Crystal & System & Theory & Remark & EB(Ru 3d5/2) (EF = 0, calibrated to one experimental line) [eV] & EB(Ru 3d5/2) − EB(substrate Ru 3d5/2) [eV] \\
\hline
adsorbate-free Ru(0001) & surface Ru atom (bonded to 9 Ru, and to Al of the adsorbate; level with the adsorbate-free surface's top heavy atom; one of 2 alike) beside reacted AlCl3 (split into AlCl2 (on Ru) and Cl (on Ru)), coverage 0.99 per nm² & PBEsol ΔSCF on r2SCAN+rVV10 geometries & its lab check passed, but had no case like this; other products may be lower & 279.49 & -0.51 \\